Simulation summary

| Compound | Space group | Method | Result |
|---|---|---|---|
| melilite-type ZnPb₂Si₂O₇ | - | r²SCAN | electrons per atom (filled shells, Pb 6s) 1.9; band centre from the valence band top (filled shells, Pb 6s) -5.11 eV; electrons per atom (filled shells, Pb 6p) 0.9; band centre from the valence band top (filled shells, Pb 6p) -3.05 eV; electrons per atom (filled shells, Zn 3d) 9.9; band centre from the valence band top (filled shells, Zn 3d) -4.15 eV |
| CuMg2Ta2O8 | C2/c | r2SCAN+U | net magnetic moment 0.08 μB/atom |